DFT results

* baddeleyite-type HfO2, Fe_Hf center: hybrid DFT (HSE06) (remark: this charge state isn't settled) shortest Fe–O bond length, q = -2 2.07 Å, magnitude of the Fe displacement from its lattice site for defect charge -2 0.08 Å